DFT results

When diffusion of the Si vacancy along the (131) twin boundary in C54 TiSi2 (axis convention a < b < c (shortest to longest)) is calculated with RPBE (remark: not checked against measurements), the energy change on moving the defect from bulk TiSi2 to the boundary (negative if energetically favourable) is -1.17 eV. We ran RPBE on diffusion of the Si self-interstitial along the coincidence interface of C54 TiSi2(001) with Si-terminated 3C-SiC(111) (surface unit cell ratio 3:7, rotation angle 10.7°, SiC strain 1.6% and 1%, axis convention a < b < c) (remark: the same calculation in r2SCAN missed its lab check; an idealized interface; may depend on the cell's width) and found that its energy change on moving the defect from bulk TiSi2 to the boundary (negative if energetically favourable) is -0.79 eV.